Calculated properties

At the r2SCAN+U level, NbBi2NaO6 in Pa-3 shows a mass per unit volume of 6.62 g/cm³ and an energy above the lowest-energy combination of other phases of 64 meV/atom.